Simulation summary

Crystal  Space group  System  Functional  Remark  Step formation energy per period [meV]  Step formation energy per length [meV/Å]
hexagonal Co  P6<sub>3</sub>/mmc  [1-210] step (for a miscut toward (10-10)) on the (10-11) surface, unreconstructed, terrace ending in a close pair of planes, one layer high, from the vicinal (30-32) surface with terraces 12.5 Å wide, lowest-energy edge termination in PBEsol, whose least coordinated atom is Co with 8 neighbours  RPBE on rescaled PBEsol geometries  the same calculation in r2SCAN+rVV10 missed its lab check; depends on the convention for the terraces' area, here their perpendicular projection  67  26.6